Calculated properties

With rSCAN, we obtain for ordered Zr$_{0.5}$Ti$_{0.5}$GeO$_4$ in #82 (remark: doubtful: it includes the strain energy of another functional's geometry) an energy relative to the composition-weighted average of ZrGeO$_4$ and TiGeO$_4$ in their I41/a forms of 16.23 meV atom⁻¹.